Simulation summary

pyrite-type platinum pernitride, Mn on the Pt site, 1 out of 16 by HSE06 (remark: doubtful: it includes the strain energy of another functional's geometry) => substitution energy -0.60 eV